With SOGGA, we obtain for BaC2Fe2 (space group I4/mmm, tetragonal) a density of states within about 0.2 eV of the Fermi energy of 0.662 states/eV per atom, a Voigt–Reuss–Hill shear modulus of 72.51 GPa, an E_Hill of 184.3 GPa, an elastic stiffness coefficient c11 of 297.0 GPa, an elastic stiffness coefficient c12 of 104.4 GPa and an elastic stiffness coefficient c13 of 67.71 GPa.

With PET-OMat-S (machine-learned potential), we obtain for BeCdHgS3 (space group P3m1, trigonal) (remark: without LO-TO splitting) an ω_max(Γ) of 594 1/cm.

Calculations on As2AuIn3Te2 (space group P-4m2, tetragonal) with DFT (PBEsol) yield a volume per atom of 30.3 Å^3/atom.

Calculations on O4ScV (space group P2/c, monoclinic) (uniaxial strain ε = -0.8% along [010]) with DFT (PBEsol) yield a minimum optical phonon frequency ω_min at the Γ point (imaginary modes negative) of 105.6 1/cm, a mean electronic dielectric constant ε_∞ of 6.742 and a direction-averaged n(0) of 2.596.

Calculations on Br4O4Sc3V (space group Fmm2, orthorhombic) (at 6 GPa) with PBEsol+SOC yield a magnetic moment of 0.17 μ_B/atom.

Calculations on AgFr2I6Lu (space group Fm-3m, cubic) with OFR2 yield a formation energy from the elements of -1.46 eV/atom.

With hybrid DFT (HSE06), we obtain for GaAlAs2 (space group Pmm2) a theoretical minimum direct energy gap of 2.009 eV.

With DFT (PBEsol), we obtain for Cl4Cs2RbTl (space group I4/mmm, tetragonal) (uniaxial strain ε = +1% along [001]) a volume per atom of 37.6 Å^3/atom.

With DFT (LDA), we obtain for ordered In0.5Al0.25Ga0.25As0.5Sb0.5 (space group Pm, monoclinic) a theoretical bandgap of 0.00 eV.

Calculations on Al2LaPt2Sc (space group P-3m1, trigonal) (at 4 GPa) with BLYP yield a density of states within about 0.2 eV of the Fermi energy of 0.741 states/eV per atom.

Calculations on Br2Cl4Cs2InNa (space group I4/mmm, tetragonal) with r2SCAN+D3(BJ) yield a formation energy from the elements of -1.96 eV/atom.

Calculations on BeRbSb (space group P-6m2, hexagonal) with PET-OMAD-S (machine-learned potential) yield a minimum optical phonon frequency ω_min at the Γ point (imaginary modes negative) of 70.95 1/cm.